Relaxed structures from a DFT study of SiH3SiHSiH3 adsorbed on Si-terminated PtSi(011) (axes b < a < c) precovered with 3.8 CH3 per nm²

They can include metastable forms and reference structures, such as a clean host or a free molecule. Learned potentials proposed many of the starting structures, and made any amorphous part.

A slab (C6H25Pt48Si51), relaxed in rev-vdW-DF2 with the first 48 atoms held:
130
Lattice="13.2958 0 0 -5.9615 11.8844 0 0 0 25" pbc="T T F"
Si 6.135 1.099 6
Si 12.101 1.52 6
Si 1.321 4.07 6
Si 7.286 4.491 6
Si -3.494 7.041 6
Si 2.472 7.462 6
Si 4.988 10.012 6
Si -2.342 10.433 6
Pt 3.877 0.831 6.859
Pt 8.06 2.352 6.859
Pt -0.938 3.802 6.859
Pt 3.245 5.323 6.859
Pt 7.544 6.773 6.859
Pt -1.569 8.294 6.859
Pt 2.729 9.744 6.859
Pt 6.912 11.265 6.859
Pt 10.164 0.376 7.21
Pt 1.167 1.826 7.21
Pt 5.35 3.347 7.21
Pt 9.648 4.797 7.21
Pt 0.535 6.318 7.21
Pt 4.834 7.768 7.21
Pt -4.279 9.289 7.21
Pt 0.019 10.739 7.21
Si 7.906 0.108 8.069
Si 10.422 2.658 8.069
Si 3.091 3.079 8.069
Si 5.607 5.629 8.069
Si -1.723 6.051 8.069
Si 0.793 8.601 8.069
Si 6.758 9.022 8.069
Si -4.021 11.572 8.069
Si 4.608 0.151 9.099
Si 7.124 2.701 9.099
Si -0.206 3.122 9.099
Si 2.31 5.672 9.099
Si 8.275 6.093 9.099
Si -2.505 8.643 9.099
Si 3.461 9.065 9.099
Si 5.977 11.615 9.099
Pt 0.567 0.984 9.958
Pt 4.866 2.433 9.958
Pt 9.049 3.955 9.958
Pt 0.051 5.405 9.958
Pt 4.234 6.926 9.958
Pt 8.533 8.376 9.958
Pt -0.58 9.897 9.958
Pt 3.719 11.347 9.958
Pt 6.939 0.47 10.264
Pt 11.176 1.96 10.255
Pt 2.126 3.446 10.27
Pt 6.363 4.928 10.263
Pt -2.689 6.412 10.26
Pt 1.554 7.897 10.283
Pt 5.79 9.386 10.267
Pt -3.259 10.87 10.261
Si 2.85 1.299 11.077
Si 8.935 1.641 11.107
Si -1.974 4.265 11.091
Si 4.12 4.618 11.091
Si 6.513 7.241 11.07
Si -0.687 7.579 11.082
Si 1.704 10.211 11.088
Si 7.793 10.556 11.074
Si -0.412 1.181 12.3
Si 5.524 1.616 12.298
Si 8.035 4.157 12.269
Si 0.705 4.592 12.307
Si 3.22 7.129 12.314
Si 9.173 7.567 12.285
Si -1.576 10.105 12.292
Si 4.365 10.517 12.291
Pt 10.535 0.941 13.01
Pt 5.694 3.926 13.04
Pt -3.929 9.869 13.046
Pt 3.567 0.392 13.146
Pt 1.553 2.388 13.072
Pt 10.003 5.371 13.061
Pt 7.232 6.338 13.137
Pt 0.874 6.89 13.105
Pt 5.21 8.322 13.063
Pt 0.405 11.306 13.063
Pt 7.826 1.881 13.209
Pt -1.248 3.357 13.162
Pt 3.017 4.845 13.19
Pt -1.814 7.821 13.152
Pt 2.413 9.31 13.174
Pt 6.683 10.774 13.159
Si 1.307 0.131 14.131
Si 3.823 2.686 14.133
Si 9.758 3.114 14.098
Si -1.051 5.665 14.122
Si 4.981 6.08 14.137
Si 7.479 8.636 14.126
Si 0.136 9.062 14.139
Si 2.665 11.621 14.127
C 4.248 2.368 15.945
C 0.997 0.306 15.991
H 5.067 1.635 15.993
C 4.775 6.272 16.003
C 7.858 8.409 15.963
C -0.289 9.316 15.96
C 3.073 11.447 15.961
H 8.498 7.526 16.112
H -1.012 10.14 16.052
H 3.852 10.683 16.106
H 4.236 7.202 16.237
H 9.403 0.526 16.343
H 0.975 1.37 16.268
H 8.387 9.293 16.346
H 7.372 11.738 16.279
H 4.581 3.292 16.439
H 4.218 5.429 16.432
H -0.732 8.408 16.393
H 3.377 1.966 16.485
Si -0.963 5.368 16.456
H 5.774 6.306 16.463
H 6.926 8.277 16.533
H 0.619 9.57 16.527
H 2.177 11.158 16.53
H -4.153 11.694 16.546
H 2.056 4.436 16.602
H 11.944 2.181 16.772
H 1.827 6.847 16.831
H 9.875 3.399 17.14
H -1.724 6.512 17.074
Si 1.242 5.529 17.218
Si 11.356 3.426 17.348
H 1.316 5.391 18.707
H -1.676 3.437 18.824

A slab (C6H25Pt48Si51), relaxed in rev-vdW-DF2 with the first 48 atoms held:
130
Lattice="13.2958 0 0 -5.9615 11.8844 0 0 0 25" pbc="T T F"
Si 6.135 1.099 6
Si 12.101 1.52 6
Si 1.321 4.07 6
Si 7.286 4.491 6
Si -3.494 7.041 6
Si 2.472 7.462 6
Si 4.988 10.012 6
Si -2.342 10.433 6
Pt 3.877 0.831 6.859
Pt 8.06 2.352 6.859
Pt -0.938 3.802 6.859
Pt 3.245 5.323 6.859
Pt 7.544 6.773 6.859
Pt -1.569 8.294 6.859
Pt 2.729 9.744 6.859
Pt 6.912 11.265 6.859
Pt 10.164 0.376 7.21
Pt 1.167 1.826 7.21
Pt 5.35 3.347 7.21
Pt 9.648 4.797 7.21
Pt 0.535 6.318 7.21
Pt 4.834 7.768 7.21
Pt -4.279 9.289 7.21
Pt 0.019 10.739 7.21
Si 7.906 0.108 8.069
Si 10.422 2.658 8.069
Si 3.091 3.079 8.069
Si 5.607 5.629 8.069
Si -1.723 6.051 8.069
Si 0.793 8.601 8.069
Si 6.758 9.022 8.069
Si -4.021 11.572 8.069
Si 4.608 0.151 9.099
Si 7.124 2.701 9.099
Si -0.206 3.122 9.099
Si 2.31 5.672 9.099
Si 8.275 6.093 9.099
Si -2.505 8.643 9.099
Si 3.461 9.065 9.099
Si 5.977 11.615 9.099
Pt 0.567 0.984 9.958
Pt 4.866 2.433 9.958
Pt 9.049 3.955 9.958
Pt 0.051 5.405 9.958
Pt 4.234 6.926 9.958
Pt 8.533 8.376 9.958
Pt -0.58 9.897 9.958
Pt 3.719 11.347 9.958
Pt 6.94 0.472 10.262
Pt 11.186 1.957 10.265
Pt 2.123 3.442 10.266
Pt 6.36 4.93 10.25
Pt -2.685 6.417 10.27
Pt 1.552 7.898 10.263
Pt 5.793 9.387 10.264
Pt -3.262 10.869 10.282
Si 2.85 1.298 11.089
Si 8.944 1.64 11.073
Si -1.962 4.268 11.082
Si 4.12 4.613 11.111
Si 6.5 7.238 11.088
Si -0.69 7.587 11.091
Si 1.703 10.21 11.071
Si 7.793 10.554 11.085
Si -0.434 1.189 12.297
Si 5.506 1.606 12.288
Si 8.068 4.154 12.292
Si 0.708 4.587 12.303
Si 3.231 7.128 12.278
Si 9.192 7.563 12.296
Si -1.593 10.1 12.306
Si 4.367 10.537 12.293
Pt 5.715 3.914 13.01
Pt 0.885 6.897 13.042
Pt 0.397 11.295 13.046
Pt 10.509 0.957 13.058
Pt 7.824 1.863 13.148
Pt 1.547 2.391 13.068
Pt 10.036 5.362 13.069
Pt 7.229 6.323 13.143
Pt 5.195 8.338 13.075
Pt 2.424 9.31 13.142
Pt -3.931 9.863 13.1
Pt 3.559 0.397 13.175
Pt -1.25 3.366 13.158
Pt 3.011 4.854 13.212
Pt -1.795 7.816 13.187
Pt 6.675 10.788 13.165
Si 1.287 0.147 14.144
Si 3.812 2.707 14.127
Si 9.773 3.112 14.13
Si -0.993 5.665 14.137
Si 4.947 6.078 14.14
Si 7.46 8.629 14.107
Si 0.164 9.059 14.132
Si 2.652 11.611 14.123
C 0.844 0.374 15.965
C 4.225 2.529 15.96
C 9.35 3.331 15.956
C -0.576 5.383 15.96
C -0.111 9.32 15.977
C 2.961 11.415 15.98
H 0.017 1.094 16.052
H 5.009 1.77 16.098
H 8.461 3.973 16.05
H -0.011 4.446 16.07
H -0.945 10.019 16.134
H 9.848 0.053 16.262
H 4.587 3.495 16.343
H 0.047 6.207 16.339
H 3.069 10.356 16.252
H 9.138 2.361 16.429
Si 7.636 7.988 16.368
H 0.799 9.746 16.423
H -5.436 11.304 16.406
H 1.71 0.752 16.528
H 3.333 2.232 16.531
H 10.187 3.808 16.487
H 7.529 6.493 16.476
H -0.346 8.374 16.485
H 2.117 11.846 16.543
H -1.494 5.325 16.563
H -2.564 7.653 16.813
H 4.509 8.381 16.875
H -3.239 9.973 17.075
Si -3.618 8.558 17.359
H 5.793 10.371 17.412
Si 5.777 8.878 17.492
H -3.679 8.372 18.843
H 5.795 8.486 18.936

A slab (C6H25Pt48Si51), relaxed in rev-vdW-DF2 with the first 48 atoms held:
130
Lattice="13.2958 0 0 -5.9615 11.8844 0 0 0 25" pbc="T T F"
Si 6.135 1.099 6
Si 12.101 1.52 6
Si 1.321 4.07 6
Si 7.286 4.491 6
Si -3.494 7.041 6
Si 2.472 7.462 6
Si 4.988 10.012 6
Si -2.342 10.433 6
Pt 3.877 0.831 6.859
Pt 8.06 2.352 6.859
Pt -0.938 3.802 6.859
Pt 3.245 5.323 6.859
Pt 7.544 6.773 6.859
Pt -1.569 8.294 6.859
Pt 2.729 9.744 6.859
Pt 6.912 11.265 6.859
Pt 10.164 0.376 7.21
Pt 1.167 1.826 7.21
Pt 5.35 3.347 7.21
Pt 9.648 4.797 7.21
Pt 0.535 6.318 7.21
Pt 4.834 7.768 7.21
Pt -4.279 9.289 7.21
Pt 0.019 10.739 7.21
Si 7.906 0.108 8.069
Si 10.422 2.658 8.069
Si 3.091 3.079 8.069
Si 5.607 5.629 8.069
Si -1.723 6.051 8.069
Si 0.793 8.601 8.069
Si 6.758 9.022 8.069
Si -4.021 11.572 8.069
Si 4.608 0.151 9.099
Si 7.124 2.701 9.099
Si -0.206 3.122 9.099
Si 2.31 5.672 9.099
Si 8.275 6.093 9.099
Si -2.505 8.643 9.099
Si 3.461 9.065 9.099
Si 5.977 11.615 9.099
Pt 0.567 0.984 9.958
Pt 4.866 2.433 9.958
Pt 9.049 3.955 9.958
Pt 0.051 5.405 9.958
Pt 4.234 6.926 9.958
Pt 8.533 8.376 9.958
Pt -0.58 9.897 9.958
Pt 3.719 11.347 9.958
Pt 6.94 0.475 10.262
Pt 11.183 1.958 10.263
Pt 2.125 3.443 10.266
Pt 6.371 4.931 10.275
Pt -2.69 6.413 10.273
Pt 1.552 7.899 10.265
Pt 5.791 9.379 10.258
Pt -3.267 10.873 10.263
Si 2.832 1.298 11.091
Si 8.939 1.647 11.075
Si -1.968 4.269 11.078
Si 4.127 4.613 11.075
Si 6.523 7.238 11.102
Si -0.688 7.582 11.085
Si 1.704 10.21 11.075
Si 7.788 10.552 11.105
Si -0.437 1.198 12.275
Si 5.514 1.625 12.294
Si 8.038 4.17 12.309
Si 0.694 4.588 12.293
Si 3.228 7.127 12.289
Si 9.184 7.549 12.3
Si -1.566 10.089 12.297
Si 4.369 10.532 12.292
Pt 10.503 0.957 13.034
Pt -3.909 9.857 13.03
Pt 3.568 0.387 13.149
Pt 1.538 2.397 13.093
Pt -1.256 3.364 13.147
Pt 5.694 3.933 13.073
Pt 3.005 4.84 13.15
Pt 10.021 5.35 13.085
Pt 0.885 6.897 13.059
Pt 5.202 8.334 13.052
Pt 0.404 11.303 13.052
Pt 7.822 1.87 13.155
Pt 7.234 6.352 13.206
Pt -1.793 7.798 13.177
Pt 2.418 9.307 13.15
Pt 6.666 10.806 13.191
Si 1.283 0.138 14.107
Si 3.803 2.697 14.125
Si 9.774 3.101 14.132
Si -0.991 5.651 14.136
Si 4.95 6.087 14.138
Si 7.463 8.67 14.129
Si 0.156 9.06 14.133
Si 2.663 11.606 14.122
C -0.533 5.343 15.943
C 4.127 2.404 15.96
C 9.371 3.219 15.97
H 0.266 4.587 15.977
C 4.498 6.268 15.968
C -0.21 9.365 15.96
C 3.035 11.35 15.964
H 5.027 1.784 16.084
H 8.415 3.746 16.109
H -1.184 9.868 16.058
H 3.592 5.689 16.2
H 4.308 7.325 16.204
H -2.554 7.624 16.225
H 2.97 10.285 16.229
H 4.054 11.7 16.189
H 3.27 1.882 16.413
H 9.29 2.211 16.4
H -0.163 6.266 16.411
H 0.566 10.016 16.387
H 4.284 3.361 16.48
H 10.156 3.768 16.507
H -1.394 4.973 16.517
H -0.242 8.425 16.529
Si 7.76 8.655 16.458
H 8.278 0.03 16.579
H 5.328 5.909 16.596
H 6.869 11.721 17.038
H 9.28 5.925 17.149
H 6.534 8.055 17.084
H -4.01 11.411 17.111
Si -3.697 7.382 17.153
Si -5.331 10.786 17.434
H -3.279 7.764 18.54
H 7.905 10.588 18.919

A slab (C6H25Pt48Si51), relaxed in rev-vdW-DF2 with the first 48 atoms held:
130
Lattice="13.2958 0 0 -5.9615 11.8844 0 0 0 25" pbc="T T F"
Si 6.135 1.099 6
Si 12.101 1.52 6
Si 1.321 4.07 6
Si 7.286 4.491 6
Si -3.494 7.041 6
Si 2.472 7.462 6
Si 4.988 10.012 6
Si -2.342 10.433 6
Pt 3.877 0.831 6.859
Pt 8.06 2.352 6.859
Pt -0.938 3.802 6.859
Pt 3.245 5.323 6.859
Pt 7.544 6.773 6.859
Pt -1.569 8.294 6.859
Pt 2.729 9.744 6.859
Pt 6.912 11.265 6.859
Pt 10.164 0.376 7.21
Pt 1.167 1.826 7.21
Pt 5.35 3.347 7.21
Pt 9.648 4.797 7.21
Pt 0.535 6.318 7.21
Pt 4.834 7.768 7.21
Pt -4.279 9.289 7.21
Pt 0.019 10.739 7.21
Si 7.906 0.108 8.069
Si 10.422 2.658 8.069
Si 3.091 3.079 8.069
Si 5.607 5.629 8.069
Si -1.723 6.051 8.069
Si 0.793 8.601 8.069
Si 6.758 9.022 8.069
Si -4.021 11.572 8.069
Si 4.608 0.151 9.099
Si 7.124 2.701 9.099
Si -0.206 3.122 9.099
Si 2.31 5.672 9.099
Si 8.275 6.093 9.099
Si -2.505 8.643 9.099
Si 3.461 9.065 9.099
Si 5.977 11.615 9.099
Pt 0.567 0.984 9.958
Pt 4.866 2.433 9.958
Pt 9.049 3.955 9.958
Pt 0.051 5.405 9.958
Pt 4.234 6.926 9.958
Pt 8.533 8.376 9.958
Pt -0.58 9.897 9.958
Pt 3.719 11.347 9.958
Pt 6.937 0.473 10.265
Pt 11.181 1.959 10.263
Pt 2.124 3.446 10.269
Pt 6.368 4.927 10.264
Pt -2.692 6.418 10.265
Pt 1.547 7.899 10.267
Pt 5.797 9.383 10.257
Pt -3.263 10.872 10.267
Si 2.848 1.299 11.079
Si 8.934 1.646 11.078
Si -1.967 4.273 11.073
Si 4.125 4.616 11.082
Si 6.519 7.238 11.114
Si -0.695 7.587 11.085
Si 1.695 10.212 11.083
Si 7.8 10.536 11.097
Si -0.449 1.194 12.294
Si 5.497 1.626 12.296
Si 8.026 4.18 12.302
Si 0.689 4.593 12.295
Si 3.205 7.133 12.286
Si 9.166 7.579 12.291
Si -1.599 10.106 12.298
Si 4.336 10.549 12.294
Pt 10.013 5.367 13.045
Pt 5.175 8.346 13.019
Pt 10.494 0.967 13.052
Pt 1.533 2.393 13.059
Pt -1.267 3.37 13.149
Pt 5.686 3.935 13.061
Pt 0.869 6.897 13.063
Pt -3.938 9.879 13.098
Pt 0.381 11.314 13.062
Pt 3.553 0.402 13.16
Pt 7.809 1.883 13.155
Pt 3.004 4.846 13.165
Pt 7.232 6.354 13.213
Pt -1.82 7.817 13.166
Pt 2.395 9.319 13.167
Pt 6.654 10.783 13.155
Si 1.275 0.156 14.128
Si 3.789 2.701 14.134
Si 9.757 3.127 14.124
Si -1.022 5.667 14.123
Si 4.955 6.098 14.125
Si 7.448 8.636 14.15
Si 0.123 9.064 14.132
Si 2.64 11.627 14.13
C -0.63 5.361 15.941
C 0.848 0.365 15.954
H -0.015 1.042 16.048
C 4.131 2.457 15.982
C 9.393 3.337 15.972
H 0.209 4.653 16.017
C 4.616 6.326 15.964
C 3.015 11.427 15.968
H 3.608 6.738 16.114
H 3.704 10.584 16.125
H 4.214 1.387 16.227
H 9.16 4.391 16.184
H 8.535 2.722 16.277
H 5.076 2.949 16.256
H 9.445 0.458 16.357
H -0.338 6.299 16.435
H 5.354 7.023 16.391
Si -0.443 9.455 16.393
H -5.371 11.279 16.403
H 1.701 0.799 16.498
H -1.502 4.945 16.466
H 4.687 5.362 16.489
H -3.631 9.644 16.505
H 2.085 11.239 16.526
H 3.312 2.898 16.571
H 10.273 3.038 16.564
H -2.868 7.341 16.561
H -0.416 10.944 16.609
Si -2.585 8.726 17.041
H 2.516 8.506 17.244
Si 1.163 8.561 17.874
H 0.795 7.176 18.299
H -2.665 8.736 18.538
H 1.244 9.416 19.099

A slab (C6H25Pt48Si51), relaxed in rev-vdW-DF2 with the first 48 atoms held:
130
Lattice="13.2958 0 0 -5.9615 11.8844 0 0 0 25" pbc="T T F"
Si 6.135 1.099 6
Si 12.101 1.52 6
Si 1.321 4.07 6
Si 7.286 4.491 6
Si -3.494 7.041 6
Si 2.472 7.462 6
Si 4.988 10.012 6
Si -2.342 10.433 6
Pt 3.877 0.831 6.859
Pt 8.06 2.352 6.859
Pt -0.938 3.802 6.859
Pt 3.245 5.323 6.859
Pt 7.544 6.773 6.859
Pt -1.569 8.294 6.859
Pt 2.729 9.744 6.859
Pt 6.912 11.265 6.859
Pt 10.164 0.376 7.21
Pt 1.167 1.826 7.21
Pt 5.35 3.347 7.21
Pt 9.648 4.797 7.21
Pt 0.535 6.318 7.21
Pt 4.834 7.768 7.21
Pt -4.279 9.289 7.21
Pt 0.019 10.739 7.21
Si 7.906 0.108 8.069
Si 10.422 2.658 8.069
Si 3.091 3.079 8.069
Si 5.607 5.629 8.069
Si -1.723 6.051 8.069
Si 0.793 8.601 8.069
Si 6.758 9.022 8.069
Si -4.021 11.572 8.069
Si 4.608 0.151 9.099
Si 7.124 2.701 9.099
Si -0.206 3.122 9.099
Si 2.31 5.672 9.099
Si 8.275 6.093 9.099
Si -2.505 8.643 9.099
Si 3.461 9.065 9.099
Si 5.977 11.615 9.099
Pt 0.567 0.984 9.958
Pt 4.866 2.433 9.958
Pt 9.049 3.955 9.958
Pt 0.051 5.405 9.958
Pt 4.234 6.926 9.958
Pt 8.533 8.376 9.958
Pt -0.58 9.897 9.958
Pt 3.719 11.347 9.958
Pt 6.939 0.476 10.265
Pt 11.184 1.957 10.264
Pt 2.126 3.442 10.269
Pt 6.37 4.928 10.271
Pt -2.687 6.414 10.268
Pt 1.551 7.897 10.258
Pt 5.791 9.384 10.26
Pt -3.269 10.871 10.261
Si 2.828 1.295 11.096
Si 8.942 1.645 11.077
Si -1.963 4.268 11.076
Si 4.128 4.609 11.078
Si 6.523 7.239 11.087
Si -0.693 7.586 11.09
Si 1.703 10.211 11.068
Si 7.787 10.555 11.116
Si -0.428 1.192 12.287
Si 5.512 1.619 12.296
Si 8.042 4.168 12.3
Si 0.696 4.579 12.296
Si 3.231 7.119 12.282
Si 9.187 7.548 12.294
Si -1.566 10.091 12.305
Si 4.385 10.543 12.293
Pt 10.51 0.963 13.042
Pt 0.89 6.892 13.042
Pt 5.201 8.334 13.046
Pt -3.912 9.849 13.035
Pt 1.541 2.391 13.103
Pt -1.252 3.364 13.148
Pt 5.693 3.926 13.074
Pt 10.031 5.36 13.06
Pt 2.437 9.308 13.132
Pt 0.408 11.297 13.055
Pt 3.562 0.381 13.152
Pt 7.822 1.876 13.156
Pt 3.006 4.834 13.153
Pt 7.225 6.339 13.176
Pt -1.784 7.812 13.196
Pt 6.677 10.803 13.215
Si 3.807 2.691 14.129
Si 9.772 3.12 14.129
Si -0.997 5.656 14.133
Si 4.942 6.086 14.13
Si 7.451 8.641 14.113
Si 0.194 9.046 14.134
Si 2.663 11.617 14.114
Si 1.286 0.135 14.155
C 4.448 6.321 15.938
H 4.996 1.657 16.044
C 4.152 2.357 15.955
C 9.368 3.357 15.959
C -0.634 5.395 15.973
H 3.727 7.149 16.006
C 0.091 9.251 16.007
C 2.997 11.43 15.966
H 8.522 4.054 16.055
H -2.456 7.975 16.105
H -0.333 4.353 16.16
H 3.243 10.39 16.221
H 9.813 0.175 16.254
H 3.971 5.412 16.332
H 0.186 6.054 16.293
H -0.622 10.043 16.277
H 3.264 1.908 16.424
H 9.096 2.403 16.431
Si 7.773 8.369 16.424
H 1.088 9.536 16.372
H 4.413 3.286 16.483
H 10.238 3.779 16.484
H -0.209 8.315 16.496
H 2.109 11.74 16.538
H -1.53 5.624 16.57
H 5.326 6.561 16.555
H -2.989 10.28 16.686
H 7.526 6.939 16.818
Si -3.31 8.848 16.965
H 6.386 11.15 17.101
H 4.886 9.268 17.454
Si 6.292 9.748 17.61
H -3.015 8.56 18.406
H 6.625 9.741 19.069
